Computed values

With ωB97M-V//ωB97X-D3(BJ), we obtain for the gas-phase dissociation MoCpH2⁺ (rearranged) → MoCpH + H⁺ (remark: not checked against measurements; a ground state's spin is unsure) an E_diss at 0 K of 9.62 eV. Calculations on the gas-phase dissociation MoMe(CO)3⁺ → Mo(CO)3 + CH3⁺ with ωB97M-V//ωB97X-D3(BJ) (remark: not checked against measurements) yield an E_diss at 0 K of 4.37 eV. Calculations on the gas-phase dissociation ZrCl2(OMe)⁺ → ZrCl(OMe)⁺ + Cl with ωB97M-V//ωB97X-D3(BJ) (remark: not checked against measurements) yield an E_diss at 0 K of 4.65 eV. With ωB97M-V//ωB97X-D3(BJ), we obtain for the gas-phase dissociation Hf(NMe2)(OH)2⁻ → Hf(NMe2)(OH) + OH⁻ (remark: not checked against measurements) an E_diss at 0 K of 4.04 eV. With ωB97M-V//ωB97X-D3(BJ), we obtain for the reaction CuCl(CO)⁺(g) → Cu(CO)(g) + Cl⁺(g) (remark: not checked against measurements) an E_diss at 0 K of 8.04 eV. With ωB97M-V//ωB97X-D3(BJ), we obtain for the gas-phase F-loss channel [GeF2(OH)]⁺ → [GeF(OH)]⁺ + F (remark: not checked against measurements) an E_diss at 0 K of 4.23 eV. Calculations on the gas-phase dissociation HfF4(AsH3)⁻ → HfF3(AsH3)⁻ (as loosely held pieces) + F with ωB97M-V//ωB97X-D3(BJ) (remark: not checked against measurements) yield an E_diss at 0 K of 6.08 eV. With ωB97M-V//ωB97X-D3(BJ), we obtain for the gas-phase dissociation Hf(SiMe3)(OMe)3⁺ → Hf(OMe)3 + SiMe3⁺ (remark: not checked against measurements) an E_diss at 0 K of 1.88 eV. Calculations on the gas-phase dissociation SnH3(OiPr)⁺ → SnH3⁺ + OiPr with ωB97M-V//ωB97X-D3(BJ) (remark: not checked against measurements) yield an E_diss at 0 K of 1.99 eV. With ωB97M-V//ωB97X-D3(BJ), we obtain for the gas-phase dissociation TiF(OH)3⁻ → TiF(OH)2⁻ + OH (remark: not checked against measurements) an E_diss at 0 K of 4.71 eV. Calculations on the gas-phase dissociation CF2=CH⁺ → CF2C⁺ + H (parent molecule: 2,2-difluorovinyl radical) with ωB97M-V//ωB97X-D3(BJ) (remark: not checked against measurements; a ground state's spin is unsure) yield an E_diss at 0 K of 4.87 eV. With ωB97M-V//ωB97X-D3(BJ), we obtain for the gas-phase dissociation AlHMeCl⁺ → AlHCl + CH3⁺ (remark: not checked against measurements) an E_diss at 0 K of 3.50 eV. With ωB97M-V//ωB97X-D3(BJ), we obtain for the reaction SnCl2(NH2)⁺(g) → SnCl2(g) + NH2⁺(g) (remark: not checked against measurements) an E_diss at 0 K of 4.37 eV. Calculations on the gas-phase dissociation CHF=CF⁻ → CHF + CF⁻ (parent molecule: 1,2-difluorovinyl radical) with ωB97M-V//ωB97X-D3(BJ) (remark: not checked against measurements) yield an E_diss at 0 K of 5.97 eV. With ωB97M-V//ωB97X-D3(BJ), we obtain for the gas-phase dissociation Fe(CO)3(CNMe)⁻ → Fe(CO)2(CNMe)⁻ + CO (CNMe: methyl isocyanide) (remark: not checked against measurements; the double hybrid and the other functionals disagree; spin-contaminated) an E_diss at 0 K of 1.62 eV. Calculations on the gas-phase dissociation Rh(acac)⁻ → Rh + acac⁻ (acac: acetylacetonato) with ωB97M-V//ωB97X-D3(BJ) (remark: not checked against measurements; a ground state's spin is unsure; spin-contaminated; an atom's spin-orbit lowering may be too small) yield an E_diss at 0 K of 1.28 eV.